DFT results

When trigonal BaSrAu2Sb2 (P-3m1, trigonal) is calculated with r²SCAN+rVV10, the mean atoms-in-molecules (AIM) charge on Ba is 1.35 e, the mean atoms-in-molecules (AIM) charge on Sr is 1.46 e, the mean atoms-in-molecules (AIM) charge on Au is -0.85 e and the mean atoms-in-molecules (AIM) charge on Sb is -0.55 e.
When hexagonal K3Ta3Si2O13 (P-62m, hexagonal) is calculated with r2SCAN, the hole effective mass in the ab plane is 16 mₑ and the hole eff. mass (c direction) is 2.7 mₑ.
We ran r2SCAN on orthorhombic CaBi2O5 (Pbca, orthorhombic) and found that its distance to the convex hull is 8 meV atom⁻¹, its cohesive energy per atom is 4.28 eV/atom, its density is 7.27 g/cm3 and its formation energy E_f calculated with spin–orbit coupling (SOC) is -1.561 eV/atom.
When tetragonal ScTa4Ru5 (P4/mmm, tetragonal) is calculated with r2SCAN, the real part ε_1 of the complex permittivity for 633 nm light is 11 and the dielectric loss factor ε″ at 633 nm wavelength is 18.